compound	case	theory	remark	average polar displacement of Zr along a [Å]	avg. Zr polar shift ∥ b [Å]	mean polar off-centring of zirconium along the c axis [Å]
perovskite BaZrO3 with 1 Mg for Zr and 1 O vacancy in 8 formula units	lowest arrangement found, stress-free, space group Cm, pseudocubic axes a ≤ b ≤ c	DFT (PBEsol)	not checked against measurements; functionals disagree on whether it's polar; includes local shifts around the defects	0.004	0.004	0.047